First-principles data

V5CN4 (R-3m, #166); GGA-PBEsol; atomic volume 9 Å³ per atom
Fe4Ni2GaGe (P-4m2, #115); r²SCAN; density of states N(E) averaged over approximately E_F ± 0.2 eV 0.372 states/eV per atom; spin polarization near E_F -7.00 %; largest single-site spin moment (m_max) 2.905 Bohr magnetons
Sn3GeSi2 (C222, #21); GGA-PBEsol (remark: doubtful: it relaxed to a cell whose proportions differ from the given one's by over 8%); E − E(I-4m2 ordering) -0.206 meV per atom
Y2N3 (P-3m1); GGA-PBEsol; minimum optical phonon frequency ω_min at the Γ point (imaginary modes negative) 97.73 1/cm
CaSn2Te3 (P-3m1, #164), -2% biaxial strain in the (0001) plane; r²SCAN; harmonic average of the effective mass of holes over crystal directions 0.116 m₀; strain energy 5.674 meV per atom; average in-plane stress (tensile positive) -1.390 GPa
TiRuAl2 (F-43m); r²SCAN; harmonic average of the effective mass of holes over crystal directions 0.593 m₀
CuAg3Au3In5 (P3m1); HSEsol; atomic volume 21 Å³ per atom
Hf2CoPd9 (P4/mmm, #123); PET-OMat-S (machine-learned potential); shear modulus (VRH average) 74.18 GPa; VRH Young's modulus 193.4 GPa; elastic stiffness c11 232.4 GPa; elastic stiffness c12 129.6 GPa; elastic stiffness c13 132.7 GPa; elastic stiffness c33 222.5 GPa
Ba2Ca2ZnCu (Pm), on the lattice of Ba2Ca2ZnCd; HSE; computed E_g 0.0 eV
Tl3SeO3F3 (R3, #146), on the lattice of Tl3TeO3F3; revPBE0; computed direct band gap 4.117 eV; median energy of optical excitations 9.130 eV
MgH12TeO9 (R3, #146); DD-RSH-CAM; computed E_g 7.6 eV
Hf2SnSiO8 (Cmm2, #35); r²SCAN; harmonic average of the effective mass of holes over crystal directions 1.950 m₀
V3Al (Pm-3n, #223), +1.5% biaxial strain in the (001) plane; GGA-PBEsol; density of states N(E) averaged over approximately E_F ± 0.2 eV 1.589 states/eV per atom; average in-plane stress (tensile positive) 1.024 GPa
SrEuAu4Sn4 (P4mm); PET-OMat-S (machine-learned potential); atomic volume 26 Å³ per atom
ScHfIrCo (F-43m, #216); MACE-MPA-0 (machine-learned potential); shear modulus (VRH average) 58.86 GPa; VRH Young's modulus 157.2 GPa; elastic stiffness c11 226.5 GPa; elastic stiffness c12 126.1 GPa; elastic stiffness c44 65.45 GPa; Poisson's ratio (Hill) 0.336
Ti2Nb3Co5 (P4/mmm), on the lattice of Ti2Nb3Ru5; r²SCAN; v_t (polycrystal) 3.018 km/s; θ_D from elastic constants 404.1 K
La2AlSi2 (Immm, #71), on the lattice of Sc2AlSi2; GGA-PBEsol; density of states N(E) averaged over approximately E_F ± 0.2 eV 0.567 states/eV per atom
Ca2PtRhSi2 (P21/m), +1.5% biaxial strain in the (001) plane; AM05; computed E_g 0.0 eV
Ge4SiC3 (P-6m2); r2SCAN+rVV10; atomic volume 18 Å³ per atom
Mg3Zn3S2Se4 (P3m1, #156), at 4 GPa; HSE; unit-cell edge length a 3.972 angstrom; lattice parameter c 19.41 angstrom; crystal density 4.064 g/cc; mean nearest-neighbour (NN) spacing 2.404 angstrom; minimum first-shell coordination distance d_min of S 2.312 angstrom; longest S bond length in the first coordination shell 2.408 angstrom
SrFe2Ga5 (Immm); HSE12s; density of states N(E) averaged over approximately E_F ± 0.2 eV 0.305 states/eV per atom; spin polarization near E_F -12.88 %; largest single-site spin moment (m_max) 3.052 Bohr magnetons
Pd12AuSn3 (P4/mmm, #123), +1% uniaxial strain along [001]; r²SCAN; computed E_g 0.0 eV
SrPtGe3 (I4mm, #107), -4.5% biaxial strain in the (001) plane; r²SCAN; computed E_g 0.0 eV; vs observed: unstrained SrPtGe3 (BaNiSn3 type, I4mm): band gap = 0 eV (a metal, no gap)
ZrTiZnGa (I-4m2, #119), -2.4% biaxial strain in the (001) plane; PBEsol+DMFT; largest persistent d-electron local moment in the paramagnet 0.294 Bohr magnetons; largest instantaneous d-electron local moment 1.676 Bohr magnetons; quasiparticle mass enhancement factor m*/m_b 1.178
GeO (Pnma, #62); sX-LDA; computed E_g 1.5 eV
LaSc2Si4 (Immm, #71), -1% biaxial strain in the (001) plane; MACE-MPA-0 (machine-learned potential); strain energy 2.389 meV per atom; average in-plane stress (tensile positive) -1.994 GPa
Ba3TaTi2O9 (P-3m1, #164); PBEsol+DMFT; computed E_g 0.0 eV
NbReSe4 (Pm, #6); vdW-DF; harmonic average of the effective mass of holes over crystal directions 1.170 m₀
BiCrCl6 (C2, #5), spins parallel; LDA; atomic volume 23 Å³ per atom
Al3Ga3P2As4 (P3m1, #156); r²SCAN; computed direct band gap 1.481 eV
Na2AgP (Cmcm, #63); r²SCAN; harmonic average of the effective mass of holes over crystal directions 0.593 m₀
Co2AlGa2 (P-3m1); LDA; density of states N(E) averaged over approximately E_F ± 0.2 eV 0.772 states/eV per atom